{"compound": "Cs3TlMn2Cl8", "space_group": "P-3m1", "method": "r2SCAN+U+rVV10", "main component Vzz of the EFG tensor at Tl [×10²¹ V/m²]": -7.46, "(Vxx − Vyy)/Vzz at the Tl site": 0.00, "main component Vzz of the EFG tensor at Mn [×10²¹ V/m²]": -3.74, "(Vxx − Vyy)/Vzz at the Mn site": 0.00, "Mn quadrupolar coupling constant CQ (absolute value) [MHz]": 29.8, "highest nuclear quadrupole resonance frequency of manganese [MHz]": 8.95}